## hydroxylated monoclinic HfO2(001), with 7.6 bridging OH per nm², F atom (bonded to Hf of the surface; accepting an H bond from O) of reacted XeF2 (split into Xe (with no bond to the surface) and 2 × F (on Hf)), coverage 0.95 per nm²
r2SCAN+rVV10 results
remark: other products may be lower
d(F–Hf_surf): 2.02 Å
acceptor···H separation in the H bond accepted from O–H: 1.96 Å
height above the topmost non-hydrogen atom of the adsorbate-free surface: 0.4 Å